CuSiO3 (space group Pmma), +1% biaxial strain in the (001) plane
functional: SevenNet-0+D3(BJ) (machine-learned potential)
remark: not the ground state
lowest optical phonon at the zone centre (negative if imaginary): 53.81 cm⁻¹

3R-NbS2 (space group R3m), +1.5% shear strain between [11-20] and [1-100]
functional: r²SCAN+D3(BJ)
lowest optical phonon at the zone centre (negative if imaginary): 218.5 cm⁻¹

K1 Li2 Rb1 Te4 Zr1 (space group P2)
functional: SevenNet-l3i5 (machine-learned potential)
lowest optical phonon at the zone centre (negative if imaginary): 30.06 cm⁻¹

La1 Ni1 Pt1 Zn1 (space group R3m)
functional: PET-OMat-S (machine-learned potential)
lowest optical phonon at the zone centre (negative if imaginary): 77.94 cm⁻¹

Bi2 Ca1 O6 Ti1 (space group R3), under 6 GPa pressure
functional: r2SCAN
lowest optical phonon at the zone centre (negative if imaginary): 90.32 cm⁻¹
mean electronic relative permittivity: 5.899
long-wavelength refractive index (mean over directions): 2.429
birefringence (extraordinary less ordinary index): -0.134

Li5PO (space group P4/mmm)
functional: PBEsol
remark: doubtful: two programs disagree under PBEsol
lowest optical phonon at the zone centre (negative if imaginary): 120.8 cm⁻¹

Br4 Cl1 I1 La2 (space group Amm2)
functional: r²SCAN+D4
lowest optical phonon at the zone centre (negative if imaginary): 50.96 cm⁻¹
mean electronic relative permittivity: 4.117
long-wavelength refractive index (mean over directions): 2.029

Cd1 Co1 Mn1 Ni1 (space group F4̄3m)
functional: HSE06
lowest optical phonon at the zone centre (negative if imaginary): 162.9 cm⁻¹

Al1 Fe1 O2 Sr6 (space group Fm3̄m), uniaxial strain ∥ [111]: -1%
functional: PBEsol
lowest optical phonon at the zone centre (negative if imaginary): -36.88 cm⁻¹

RbMgCl3 (space group Pm-3m), +0.5% biaxial strain in the (110) plane
functional: PBEsol
lowest optical phonon at the zone centre (negative if imaginary): 64.31 cm⁻¹
mean electronic relative permittivity: 2.906
long-wavelength refractive index (mean over directions): 1.705

S1 Se2 Sn2 Te1 (space group Cm)
functional: rVV10
lowest optical phonon at the zone centre (negative if imaginary): 38.02 cm⁻¹

Co1 Nb2 (space group I4/mcm), under biaxial strain of +3% in the (110) plane, other dimensions fixed
functional: PBEsol
lowest optical phonon at the zone centre (negative if imaginary): 123.3 cm⁻¹

Ag1 Cl1 S1 Sr1 (space group P4/nmm), uniaxial strain ∥ [001]: +2.4%
functional: r2SCAN
lowest optical phonon at the zone centre (negative if imaginary): 37.47 cm⁻¹
mean electronic relative permittivity: 5.046
long-wavelength refractive index (mean over directions): 2.246

Cd1 Mg2 Te4 Zn1 (space group Pmm2), [010]–[100] shear strain: +3.38%
functional: r²SCAN+D3(BJ)-ATM
lowest optical phonon at the zone centre (negative if imaginary): 35.80 cm⁻¹
mean electronic relative permittivity: 6.178
long-wavelength refractive index (mean over directions): 2.486

Co1 Ga1 Pt1 Ti1 (space group I4̄m2), under 4 GPa pressure
functional: PET-OMat-S (machine-learned potential)
lowest optical phonon at the zone centre (negative if imaginary): 134.1 cm⁻¹

Co2Al2Ge (space group P-3m1)
functional: SevenNet-0 (machine-learned potential)
lowest optical phonon at the zone centre (negative if imaginary): 105.0 cm⁻¹

CoAgTe4 (space group P2/m)
functional: SevenNet-l3i5 (machine-learned potential)
lowest optical phonon at the zone centre (negative if imaginary): 44.23 cm⁻¹

Bi₂O₂Te (bismuth oxytelluride) (space group I4/mmm)
functional: MACE-MPA-0 (machine-learned potential)
lowest optical phonon at the zone centre (negative if imaginary): 34.67 cm⁻¹

ordered Ga₀.₂₅Al₀.₇₅N (space group Amm2)
functional: r2SCAN
lowest optical phonon at the zone centre (negative if imaginary): 178.4 cm⁻¹
mean lattice thermal conductivity at 300 K: 131.5 W/(m K)
mean lattice thermal conductivity at 300 K with a single isotope of each element: 137.4 W/(m K)

C1 Ge1 Sc2 (space group P6₃/mmc)
functional: MACE-MPA-0 (machine-learned potential)
lowest optical phonon at the zone centre (negative if imaginary): 68.22 cm⁻¹

Hf3 Se6 Ta1 Te2 (space group P2/m)
functional: rVV10
lowest optical phonon at the zone centre (negative if imaginary): 20.65 cm⁻¹

Ge1 La2 Mg1 O6 (space group C2/m)
functional: r2SCAN
lowest optical phonon at the zone centre (negative if imaginary): 52.64 cm⁻¹
mean electronic relative permittivity: 4.386
long-wavelength refractive index (mean over directions): 2.094

chalcopyrite magnesium silicon arsenide
functional: r2SCAN
lowest optical phonon at the zone centre (negative if imaginary): 85.83 cm⁻¹

Cu₃PSe₄ (copper selenophosphate) (space group P4̄3m)
functional: PET-OMat-S (machine-learned potential)
lowest optical phonon at the zone centre (negative if imaginary): 68.62 cm⁻¹
mean lattice thermal conductivity at 300 K: 4.009 W/(m K)
mean lattice thermal conductivity at 300 K with a single isotope of each element: 4.049 W/(m K)

Al1 Cl2 In1 O2 (space group Pmm2)
functional: r²SCAN+D3(BJ)
lowest optical phonon at the zone centre (negative if imaginary): 71.88 cm⁻¹

Ge6 Ta1 V2 (space group C222)
functional: PBEsol
lowest optical phonon at the zone centre (negative if imaginary): 95.42 cm⁻¹
electron-phonon coupling constant λ: 0.614
electrons' mean free path at 300 K: 3.457 nm

Al3 In1 P2 Sb2 (space group Cm), (001)-plane biaxial strain: +1%
functional: PBEsol
lowest optical phonon at the zone centre (negative if imaginary): 51.02 cm⁻¹

Mo5 Ta1 (space group Cmmm)
functional: PBEsol
lowest optical phonon at the zone centre (negative if imaginary): 160.1 cm⁻¹

Ag1 Au1 Pt2 (space group P2/m)
functional: HSE06
lowest optical phonon at the zone centre (negative if imaginary): 65.14 cm⁻¹

Ba1 In1 Sr2 (space group P4mm), with the lattice vectors of Sr₂BaAl
functional: HSE06
lowest optical phonon at the zone centre (negative if imaginary): 51.24 cm⁻¹

FePd (iron palladium) (space group I4₁/amd), (001)-plane biaxial strain: +0.5%
functional: MEAM (force field)
lowest optical phonon at the zone centre (negative if imaginary): 137.8 cm⁻¹

As1 Ga4 P2 Sb1 (space group P3m1)
functional: r2SCAN
lowest optical phonon at the zone centre (negative if imaginary): 44.43 cm⁻¹